Within AM05, Mg2GeZnO4 (P4mm) is found to have an electron effective mass of 0.42 mₑ. Within optB88-vdW, ScAlN2 (Pna2_1) (biaxial ε_∥ = -2.25%, (100) plane) is found to have an electron effective mass of 1.00 mₑ. Within DFT (LDA), Al4As3PO16 (I-4) (+3% [001] uniaxial strain) is found to have an electron effective mass of 0.64 mₑ. BeZnS2 (R3m) (biaxial ε_∥ = +2%, (0001) plane) was studied in PBE+U (remark: doubtful), where its electron effective mass equals 0.24 mₑ. Within DFT (LDA), AsNbO4 (Cmmm) (remark: doubtful: the gap is so narrow that the bands may be inverted) is found to have an electron effective mass of 0.19 mₑ. PbSc2ZrO6 (R32) (P = 16 GPa) was studied in DFT-r2SCAN, where its electron effective mass equals 0.68 mₑ. YIn3Ga2N6 (P3m1) was studied in DFT-r2SCAN, where its electron effective mass equals 0.27 mₑ. Within revTPSS, a sheet of WMoO6 (+1.5% uniaxial strain along a shortest lattice vector) is found to have an electron effective mass of 0.50 mₑ.